{"formula": "PdAuSn8", "sg": "C222", "case": "(010) surface, 17.4 Å film", "xc": "SevenNet-0 (machine-learned potential)", "surface energy [J/m²]": 0.18}
{"formula": "ordered Ba0.5Sr0.5F2(100) surface", "sg": "No. 31", "case": "8.0 Å slab", "xc": "PET-MAD-S 1.6 (machine-learned potential)", "surface energy [J/m²]": 0.57}
{"formula": "ordered Ga0.5Al0.5N(11-20) surface", "sg": "No. 156", "case": "7.9 Å slab", "xc": "r²SCAN", "surface energy [J/m²]": 2.22}
{"formula": "In2AlPSb2(010) surface", "sg": "No. 8", "case": "8.8 Å slab", "xc": "GGA-PBEsol", "surface energy [J/m²]": 0.54}